DFT results

| Compound | Case | Functional | Remark | Calculated mean energy of the minority-spin Mn d level in the gap (above the valence band edge) [eV] | Calculated bottom of the minority-spin Mn d level in the gap (above the valence band edge) [eV] | Calculated top of the minority-spin Mn d level in the gap (above the valence band edge) [eV] | Filling of the minority-spin Mn d level in the gap [%] | Share on Mn of the minority-spin Mn d level in the gap [%] |
|---|---|---|---|---|---|---|---|---|
| 4H-SiC (P63mc) with Mn on 6.25% of the C sites (3.0×10²¹ cm⁻³) | periodic array of neutral dopants, site beside 4 Si (hexagonal), at the undoped r2SCAN lattice, site symmetry m, no spin-orbit coupling | r2SCAN | not checked against measurements; another form is close in energy, and other methods may prefer it | 1.03 | -0.29 | 1.94 | 100 | 63 |